DFT results

1. SnGe3Se4 [Pm]: r2SCAN+rVV10 cell volume per atom 24.5 Å³ per atom
2. BaRh2O6 [P-31m]: HSE cell volume per atom 14.5 Å³ per atom